DFT-r2SCAN run on monoclinic LaRh (P21/m) finished: a-axis length = 3.967 Å, cell length b = 4.142 Å, c-axis length = 6.080 Å, ρ = 8.503 g/cm³, mean NN distance = 2.912 Å, mean Rh–neighbor distance (9 nearest neighbors) = 3.021 Å
DFT-r2SCAN run on hexagonal HfRe2 (P63/mmc) finished: a-axis length = 5.242 Å, c-axis length = 8.592 Å, ρ = 17.89 g/cm³, mean NN distance = 2.727 Å, mean Hf–neighbor distance (16 nearest neighbors) = 3.107 Å; vs experimental value: a = 5.239, c = 8.584 Å (C14)
DFT-r2SCAN run on Y2RuNi3P4 (P-4m2), S substituting for P (site 2 of 3), 1 in 16 finished: a-axis length = 3.991 Å, c-axis length = 9.149 Å, average distance from the dopant site to its 4 nearest neighbors = 2.274 Å, change in average atomic volume = 0.363 %
DFT-r2SCAN run on Y3InO6 (R-3), Zn substituting for In (site 2 of 2), 1 in 4 finished: a-axis length = 9.471 Å, c-axis length = 11.07 Å, average distance from the dopant site to its 6 nearest neighbors = 2.140 Å, change in average atomic volume = -0.960 %